Simulation summary

| compound | space group | case | theory | remark | result |
|---|---|---|---|---|---|
| 4H-silicon carbide | P6_3mc, hexagonal | B_Si–Vac_C, 4H polytype, charge +1, C3v symmetry, atom: the defect's B, with 3 C as neighbours | r2SCAN | - | Einstein frequency along the stiffest axis (all other atoms fixed) 750 cm-1; single-atom vibrational frequency along the axis of intermediate stiffness with all other atoms frozen 744 cm-1; ν̃_E (softest axis, all other atoms fixed) 606 cm-1 |
| α-aluminum fluoride | R-3c, rhombohedral | point defect Cr_i | DD-RSH-CAM | - | shortest Cr–F bond length, q = +2 2.03 angstrom; shortest Cr–F bond length, q = +1 2.24 angstrom; shortest Cr–F bond length, q = -2 2.05 angstrom; shortest Cr–F bond length, q = -3 1.98 angstrom |
| amorphous InGaZnO4 of low density (5.53 g/cm³) | - | O atom (bonded to 2 In and 1 Zn; to 3 In and 1 Zn without the defect; 2.65 Å from the defect) at an O vacancy (charge +2; the missing O was bonded to 2 In and 1 Ga; nearest metals In at 2.2 Å, Ga at 2.3 Å, In at 2.4 Å, In at 3.3 Å and Ga at 3.6 Å) | HSE06 on r²SCAN geometries | such values missed their lab check; a learned potential made the glass | ¹⁷O quadrupole coupling C_Q (eQV_zz/h) 6.94 MHz |
| gas-phase dissociation AlMe2Br → AlMe2 + Br | - | - | CCSD(T)//ωB97X-D3(BJ) | not checked against measurements | BDE at 0 K 4.57 eV |
| amorphous In-Zn oxide (In:Zn = 1:3) | - | In atom (bonded to 5 O at 2.08 to 2.21 Å), defect-free, quenched sample 3 | r²SCAN with semicore states | such values missed their lab check, which had only other elements; a learned potential made the glass; the sign means little, as η is near 1 | QCC C_Q for In-115 178 MHz |
| C occupying one N lattice site in an orthorhombic-phase Hf0.5Zr0.5O2 stack with TiN(111) top and bottom electrodes and excess O at an areal density of 5.6 nm⁻² | - | 1.1 Å deep in the electrode from interface 1, site with 6 Ti nearest neighbours, areal density 6.3×10¹³ cm⁻² | HSE06 | one site in one model; run without spin | Bader charge on C -2.10 e |
| CC(O)CC(CF2)O adsorbed on θ-CuAl2(001) with Al termination | - | - | rev-vdW-DF2 | the surface itself rearranges | sum of net atomic Bader charges over the adsorbate -4.42 e; work function shift on adsorption at 1 adsorbate per 1.46 nm² 0.66 eV; ω_max of the adsorbate (harmonic) 1431 cm-1 |
| the gas-phase reaction InMe3 + HF → InMe2F + CH4 | - | - | r²SCAN-D4//PBE0-D3(BJ) | not checked against measurements; the barrier from the reactants' complex may be much higher | Δ‡H (one step, 298 K, from separated reactants) -19.7 kJ/mol |